HfPdSi (C2/m) was studied in r²SCAN, where its shortest distance between palladium and a neighbouring atom equals 2.438 Å.